Simulation summary

According to r2SCAN shifted to the HSE06 gap, SnAg₃P₇ (P2₁/m, No. 11) has a refractive index at long wavelengths of 3.65, an electronic permittivity of 13.3, a refractive index at 589 nm of 4.98, a birefringence at long wavelengths of 0.219, a birefringence at 589 nm of 1.435 and an onset of direct absorption at 1 per μm of 1.46 eV.

At the r2SCAN meta-GGA level, SrIrZn2 (R3m) shows an electrons per atom (filled shells, Ir 5d) of 8.8, a band centre from the Fermi level (filled shells, Ir 5d) of -2.13 eV, an electrons per atom (filled shells, Zn 3d) of 10 and a band centre from the Fermi level (filled shells, Zn 3d) of -7.35 eV.

At the r2SCAN+rVV10 shifted to the HSE06 gap level, ZrTlKS₃ (P2₁/m, No. 11) shows a refractive index at 589 nm (nearly perpendicular to the ab plane) of 2.76, a refractive index at 589 nm (along b) of 3.09 and a refractive index at 589 nm (at 4° from a) of 3.16.

At the r2SCAN meta-GGA level, Ta₂Zn₄O₉ (P-3c1, No. 165) shows an electron density of states mass of 0.56 m_e, an effective density of conduction states at 300 K of 1.1e+19 per cm³, a distance to the next conduction band of 0.24 eV, a hole mass of 1.7 m_e, a hole density of states mass of 2.7 m_e and an effective density of valence states at 300 K of 1.1e+20 per cm³.

According to r2SCAN meta-GGA, Ti4V2In5 (P2/m) has an electrons per atom (filled shells, In 5p) of 2.3 and a band centre from the Fermi level (filled shells, In 5p) of -3.07 eV.

At the r2SCAN meta-GGA level, PtRh₃Ru₂ (Cmcm, No. 63) shows a states at Fermi level with spin-orbit coupling of 1.09 per eV per atom and a cohesive energy with spin-orbit coupling of 5.51 eV/atom.

At the HSE06 hybrid DFT level, MgRb₄Cl₆ (R-3c, No. 167) shows a calculated least direct gap of 6.26 eV and a calculated band gap with spin-orbit coupling of 6.22 eV.

According to HSE06 hybrid DFT, RuSrBaO₄ (I4mm, No. 107) has a calculated band gap of 0.00 eV.

According to r2SCAN meta-GGA, Al₂Ga₂YLa (P-3m1, No. 164) has a mean interband ε2 from 800 to 2500 nm of 16.

According to r2SCAN meta-GGA, Sn₂Ga₃Fe₅ (Cmcm, No. 63) has a nearest neighbours (Fe–Ga) of 2.42 Å, a nearest neighbours (Fe–Fe) of 2.63 Å and a nearest neighbours (Fe–Sn) of 2.63 Å.

According to r2SCAN meta-GGA, SnPd₂Ti₂ (Cmcm, No. 63) has a formation energy of -0.54 eV per atom.

At the r2SCAN+rVV10 level, Bi₂In₅ (C2/m, No. 12) shows a resistivity times mean free path along worst axis of 19.6 ×10⁻¹⁶ Ω m².

At the r2SCAN meta-GGA level, Y2FeSn6 (Cmmm) shows a plasma frequency of 3.53 eV, a rms Fermi velocity of 5.48 ×10⁵ m/s, a resistivity times mean free path of 23.9 ×10⁻¹⁶ Ω m², a lowest plasma frequency of 2.27 eV, a highest plasma frequency of 4.27 eV and a resistivity times mean free path along best axis of 17.4 ×10⁻¹⁶ Ω m².

At the r2SCAN meta-GGA level, Rh2IrSn4 (C2/m) shows a states at the Fermi level per eV per atom of its element (Rh 4d) of 0.42, a states at the Fermi level per eV per atom of its element (Ir 5d) of 0.32, a states at the Fermi level per eV per atom of its element (Sn 5s) of 0.048 and a states at the Fermi level per eV per atom of its element (Sn 5p) of 0.32.

At the r2SCAN meta-GGA level, MgHf2TiN4 (Imma) shows an interband ε2 (0.5 eV) of 7.3, an interband ε2 (0.75 eV) of 20, an interband ε2 (1 eV) of 8.1, an interband ε2 (1.25 eV) of 4.2, an interband ε2 (1.5 eV) of 2.6 and an interband ε2 (2 eV) of 2.1.

According to r2SCAN meta-GGA, Ni₂CoSc₂ (Immm, No. 71) has a mean Bader charge (Sc) of 1.51 e, a mean Bader charge (Co) of -0.68 e and a mean Bader charge (Ni) of -1.17 e.